First-principles data

formula & symmetry & theory & result \\
\hline
hexagonal YCo$_{4}$Al & P$\bar{6}$m2 & DFT-r2SCAN & average atomic basin volume of yttrium from Bader analysis 14.7 Å³; average atomic basin volume of cobalt from Bader analysis 15.8 Å³; average atomic basin volume of aluminum from Bader analysis 7.7 Å³ \\
cubic K$_{2}$PdH$_{6}$ & Fm$\bar{3}$m & DFT-r2SCAN & average atomic basin volume of potassium from Bader analysis 22.0 Å³; average atomic basin volume of palladium from Bader analysis 18.1 Å³; average atomic basin volume of hydrogen from Bader analysis 11.6 Å³ \\